Simulation summary

Compound, System, Method, Remark, Result
a-SiO2 surface with an areal OH density of 4.1 × 10¹⁴ cm⁻², "reaction O-H* + SiMe3(NHSiMe3) → O-SiMe2(NHSiMe3)* + CH4 (first ligand exchange), 1.45 nm² supercell", r2SCAN+rVV10, this method missed its lab check on barriers; one patch of a glass that a learned potential made, "forward barrier from the adsorbed state 1.55 eV; transition-state energy relative to the separated reactants 0.35 eV; reverse barrier from the adsorbed products 2.46 eV; effective activation barrier E_eff (maximum height of any state above any preceding state, desorption included) 1.55 eV"
Si(111) with one H on each top Si atom, "etch step (*Si)3SiF + F(g) → (*Si)2SiF2 + *Si• (F• breaking the Si-Si back bond), 1.15 nm² surface cell", r2SCAN+rVV10, this method missed its lab check on barriers; a barrierless path may exist; its electronic state is in doubt; semilocal DFT tends to lower or remove radicals' barriers; the etchant has already bound at the start; the saddle may be that of another motion, reaction barrier with respect to the path's starting point 0.52 eV; transition-state energy relative to the separated reactants -2.70 eV